{"compound": "crystalline silicon (Fd-3m) doped to 1.5×10²¹ cm⁻³ with substitutional sulfur (3.12 atomic percent)", "system": "neutral dopants in a periodic supercell, undoped r2SCAN lattice parameters", "method": "r2SCAN", "remark": "not checked against measurements", "theoretical strain-only band gap change ΔEg on doping [eV]": -0.003}
{"compound": "GaSb (F-43m) with Ge on 3.12% of the Ga sites (5.5×10²⁰ cm⁻³)", "system": "periodic array of neutral dopants, at the undoped r2SCAN+rVV10 lattice", "method": "r2SCAN", "remark": "not checked against measurements; rough, as the carriers share unlike valleys", "theoretical strain-only band gap change ΔEg on doping [eV]": -0.034}